First-principles data

PBEsol ΔSCF on r²SCAN+rVV10 geometries run on dried amorphous SiO2 substrate with exposed, strained silicon sites and 1.4 × 10¹⁴ free OH groups per cm², C atom (bonded to H, C and N; one of 2 alike) of intact adsorbed 1,3-dimethylimidazol-2-ylidene, adsorption density 0.69 nm⁻² (remark: its lab check passed, but had no case like this; one small patch, and a learned potential made the glass; the surface is metastable, as it has a lower form) finished: core-level C 1s binding energy (from the vacuum level of the adsorbate-free surface, calibrated to one measured line) = 292.36 eV